nitrogen incorporated in place of oxygen in a low-density amorphous InGaZnO4 network (mass density 5.24 g/cm³), in place of an O atom that was bonded to two Zn (1.99, 2.00 Å) and two In (2.05, 2.16 Å) by HISS (remark: a learned potential made the glass; not checked against measurements, and a related check on crystals missed; one site in one model) -> (-/+) charge transition level below the CBM 1.32 eV, (-/+) charge transition level above the VBM 1.96 eV